Simulation summary

| Compound | Symmetry | Case | Functional | Density of states within about 0.2 eV of the Fermi energy [states/eV per atom] |
|---|---|---|---|---|
| Zr6N5O | C2/m | (010) surface, 4.8 Å film | PBEsol | 0.699 |